Compound	Functional	Net moment [μB/atom]
L12 TiCo₃	PW91	0.58